Simulation summary

With RPBE//rev-vdW-DF2, we obtain for the reaction Ru(CH3)Cp(CO)2* → Ru(cyclo[CCHCHCHCH])(CH3)(CO)2* + H* on Ru(0001) precovered with 10.1 O per nm² (1.59 nm² cell) (remark: the reactant is unbound in this method, so this means little) a forward activation barrier from the adsorbed reactant of 0.28 eV.